Calculated properties

We ran LAK on r²SCAN geometries on an O atom (bonded to 1 In and 2 Ga; 2.55 Å from the defect) at interstitial H (charge -1; as H on metal; nearest metals Ga at 1.5 Å, Ga at 2.3 Å, Ga at 2.9 Å, Ga at 3.3 Å and In at 3.4 Å) in amorphous In-Ga-O with In:Ga = 1:5 (remark: such values missed their lab check; a learned potential made the glass; usually not the lowest form at this charge) and found that its ¹⁷O quadrupolar coupling constant C_Q is 4.62 MHz.
We ran r²SCAN+rVV10 on a shorted capacitor of polar (Pca21) ZrO2 (001) between Mo(110) electrodes (8 cation planes thick, bcc Mo strained to fit the film, abrupt single-domain model, polarization counted from cubic fluorite, polarized from bottom to top, with one O moved from the film's outermost layer into the electrode at the bottom interface, one per 80 Å², neutral cell, planes counted from the interface that the polarization points away from) (remark: not checked against measurements) and found that its defect-induced band-edge shift in cation plane 1 (referenced to E_F) is 0.07 eV, its defect-induced band-edge shift in cation plane 2 (referenced to E_F) is 0.02 eV, its defect-induced band-edge shift in cation plane 3 (referenced to E_F) is 0.02 eV, its defect-induced band-edge shift in cation plane 4 (referenced to E_F) is 0.02 eV, its defect-induced band-edge shift in cation plane 5 (referenced to E_F) is 0.01 eV and its defect-induced band-edge shift in cation plane 6 (referenced to E_F) is 0.00 eV.
We ran binary-encounter-Bethe (BEB) theory on Hartree-Fock orbitals with an ωB97M-V threshold on gaseous CoCp(PH3) (name: (cyclopentadienyl)(phosphine)cobalt) (remark: not checked against measurements) and found that its total cross section for ionization by electron impact at 8 eV is 0.208 Å².
When the gas-phase ion-pair formation e⁻ + SbMe2(NiPr2) → SbMe2⁻ + NiPr2⁺ (rearranged) + e⁻ is calculated with ωB97M-V//ωB97X-D3(BJ) (remark: not checked against measurements), the thermodynamic threshold (T = 0 K) is 5.95 eV.
We ran DD-r²SCAN on S at the N position complexed with a N-site vacancy (S_N–V_N) in GaN (gallium nitride) (total magnetization (μB): 1 for q = +1, 0 for q = 0) (remark: such values missed their lab check) and found that its vertical emission energy for radiative capture of an electron by the defect in charge state +1 is 0.17 eV, its E_abs for electron photoemission to the conduction band from q = 0 (vertical) is 1.64 eV, its vertical PL energy, valence band hole captured by the defect at q = 0 is 2.05 eV and its vertical hole photoionization energy of the defect in charge state +1 is 3.52 eV.
We ran DD-PBE0 on HSE06 geometries on Nb at the Zr position complexed with Sc at the Zr position (Nb_Zr–Sc_Zr) in m-zirconia (charge +1, spin 1/2, about C1 symmetry, nucleus: Zr with 7 O at 2.06 to 2.26 Å, 2.26 Å from the atom with the most spin) (remark: a lower, rearranged state exists; the isotropic part lacks core polarization) and found that its ⁹¹Zr anisotropic hyperfine coupling constant b (A∥ = a + 2b) is 0.41 MHz.
When interstitial oxygen near the interface between amorphous HfO2 and the underlying amorphous InGaZnO4 (inside the amorphous HfO2 film, 5.5 Å off interface 2, +2 state bonded to 2 hafnium and 1 oxygen, -2 state bonded to 3 hafnium) is calculated with DFT-HSE06 (remark: one site in one model; the defect moves or rebonds away from this site; not converged with the cell's size; its depth differs with its charge; this method missed its lab check), the effective correlation energy U_eff at charge state -1 is -0.46 eV.
When an O atom (bonded to 1 In and 2 Ga at 1.85 to 2.04 Å) in amorphous indium gallium zinc oxide with an atomic ratio of In:Ga:Zn = 1:4:1 (defect-free, melt-quenched sample 7) is calculated with DFT-r2SCAN (remark: such values missed their lab check; a learned potential made the glass), the ¹⁷O quadrupolar coupling constant C_Q is 5.51 MHz and the electric-field-gradient (EFG) asymmetry η is 0.44.
When C at the O position complexed with Ta at the Hf position (C_O–Ta_Hf) in orthorhombic HfO2 (hafnium oxide) [Pca2_1] (charge 0, spin 1/2, on the O site with 3 Hf at a mean 2.10 Å, about C1 symmetry, nucleus: Ta with 1 C at 1.96 Å and 6 O at 2.04 to 2.25 Å, part of the defect, 1.96 Å from the atom with the most spin) is calculated with DFT-HSE06 (remark: transition-metal guests' couplings missed their lab check; this charge is never the stable one; much of the isotropic part may be the PAW potential's error; the PAW potential made test molecules' isotropic parts too large; the electron may be partly the host's own; the orbital term is left out, and may be large; the isotropic part lacks core polarization; in a test radical the isotropic part was over 25% off the all-electron value), the isotropic hyperfine coupling constant of ¹⁸¹Ta is -64.4 MHz.
We ran harmonic transition-state theory on RPBE//rev-vdW-DF2 on the reaction MoH2Cp2* → MoH2(Cp)* + (Cp)* on Mo(321) (remark: an adsorbate's ring lies on the surface, and has nearly left its metal; the saddle has no imaginary mode on a rigid slab; it probably has a faster way to split) and found that its lg(k_fwd/s⁻¹) at 200 °C is 13.0, its lg(k_fwd/s⁻¹) at 300 °C is 13.0 and its lg(k_fwd/s⁻¹) at 400 °C is 12.9.
We ran rev-vdW-DF2 on cyclo[C(CH2CH3)CH2CH2CHCH]* → EtCpH* + H* on Rh(100) (EtCpH: 1-ethylcyclopentadiene) and found that its r(C···H) of the scissile bond in the transition structure is 1.40 angstrom, its transition-state imaginary-mode wavenumber with immobile slab atoms, sign dropped is 584 cm⁻¹, its net charge on the adsorbate at the saddle point (Bader partitioning) is -0.14 e and its zero-point energy correction to the forward activation energy is -0.13 eV.
We ran optB88-vdW//rev-vdW-DF2 on SiH3N(CH3)2 adsorbed on silicon-terminated IrSi(011) (lattice axes b < a < c) with a precoverage of 5.1 F per nm² (supercell area of 1.57 nm²) (remark: the same calculation in rev-vdW-DF2 missed its lab check on clean surfaces; it may split as it lands) and found that its surface binding energy of the adsorbate, E_b (negative if bound) is -1.25 eV.
When the band of the rock of SiH3 bonded to Si (2 modes per cell) at the reacting site after the step Si2H6(g) → SiH3* + SiH3* (at the two atoms of one dimer (bare Si and bare C)) on Si (001) (2×1 phase, H-capped elsewhere) (2.4 nm² surface cell) is calculated with r²SCAN+rVV10 (remark: the product may have lower forms), the share of the assigned vibration in the band is 73 %.
We ran DFT-r2SCAN on hexagonal Be (beryllium) [P6_3/mmc] (tensile loading in the [2-1-10] direction, uniaxial stress state) and found that its transverse strain perpendicular to the loading direction and to [0001] at 1% tensile strain is -0.1 %, its transverse strain perpendicular to the loading direction and to [0001] at 2.5% tensile strain is -0.3 %, its transverse strain perpendicular to the loading direction and to [0001] at 5% tensile strain is -0.7 %, its transverse strain perpendicular to the loading direction and to [0001] at 7.5% tensile strain is -1.2 %, its transverse strain perpendicular to the loading direction and to [0001] at 10% tensile strain is -2.0 % and its transverse strain perpendicular to the loading direction and to [0001] at 12.5% tensile strain is -3.1 %.
When Ta diffusion by exchange with a vacancy in orthorhombic Ni2Si (dinickel silicide) [Pnma] (at a Ni lattice site with a paired Ni vacancy, cell axes ordered b < a < c, rich limits bounded by the pure elements or by spontaneously forming vacancies, no competing compounds included) is calculated with RPBE on r²SCAN geometries (remark: the same calculation in r2SCAN missed its lab check; diffusion in real samples may be far faster), the Q with thermal equilibrium vacancies (Ni-rich limit) is 2.49 eV and the Q with thermal equilibrium vacancies (Si-rich limit) is 1.71 eV.
When an O vacancy holding one H in amorphous In-Sn-Zn oxide (In:Sn:Zn = 4:1:1) (Fermi level at the conduction band minimum, against ½O2 and ½H2) is calculated with DD-PBE0 (remark: a learned potential made the glass; not checked against measurements; some of its traps are shallow in r2SCAN, and may ionise in a larger cell; at some sites another trap is over 1 eV lower), the standard deviation of the formation energy over sites, charge state -1 is 0.70 eV.